When Ni4Nb in #87 is calculated with PET-OMat-S (machine-learned potential) (remark: without LO-TO splitting), the maximum zone-center phonon frequency (no LO-TO splitting) is 241 cm^-1.